Computed values

| formula | system | theory | remark | result |
|---|---|---|---|---|
| (NH2 + H)/GaN(10-10) at full coverage (one NH2 atop each surface Ga, one H atop each surface N) | band of the symmetric N-H stretch of weakly hydrogen-bonded NH2 bonded to Ga and Hf (one mode per cell) at the reacting site after the step N-H* + HfCl4 → N-HfCl3* + HCl, simulation cell of 1.0 nm² | r²SCAN+rVV10 | the product may have lower forms | harmonic wavenumber 3395 cm-1; harmonic wavenumber with D in place of H 2455 cm-1 |
| clean (0001) surface of ruthenium | band of the symmetric C-H stretch of CH2 bonded to N and Ru (mixed with the symmetric C-H stretch of CH3 bonded to N; one mode per cell) at the reacting site after the step NMe2* → MeN=CH2* + H* (earlier: NMe2 is adsorbed alone), simulation cell of 1.0 nm² | rev-vdW-DF2 | such values missed their lab check in r2SCAN+rVV10; the product may have lower forms | harmonic wavenumber 2860 cm-1 |